{"formula": "NiCuCo₂P₂", "sg": "P4̄m2, no. 115", "xc": "vdW-DF2", "remark": "doubtful: it includes the strain energy of another functional's geometry", "energy of mixing ΔE_mix (reference states: CoNiP and CoCuP, both in space group P4/nmm) [meV per atom]": 10.56}